| crystal | symmetry | functional | remark | ΔE_f [eV/atom] |
|---|---|---|---|---|
| Mn-Ni compound MnNi₅ | Cmmm, orthorhombic | vdW-DF2 | doubtful: it includes the strain energy of another functional's geometry | -0.01 |
| rubidium iron sulfide RbFeS₂ | C2/c, monoclinic | DFT (LDA) | doubtful: it includes the strain energy of another functional's geometry | -0.91 |
| Li₃TaO₄ (lithium orthotantalate) | C2/m, monoclinic | mBEEF | doubtful: it includes the strain energy of another functional's geometry | -2.67 |
| Ti₆C₃O₂ | C2/m, monoclinic | TM | doubtful: it includes the strain energy of another functional's geometry | -1.63 |
| AgZn2AlSe4 | I-42m | PBEsol+D3(BJ) | doubtful: it includes the strain energy of another functional's geometry | -0.52 |
| RhAsP | P2₁/c, monoclinic | DFT (LDA) | doubtful: it includes the strain energy of another functional's geometry | -0.63 |
| Ba-Pt-Cu-Au compound BaPt₂CuAu₂ | Cccm, orthorhombic | PET-OMAD-S (machine-learned potential) | - | -0.35 |
| Mg-Zr-Pd-Pt compound Mg₂Zr₂PdPt₃ | Imm2, orthorhombic | DFT-r2SCAN | - | -0.95 |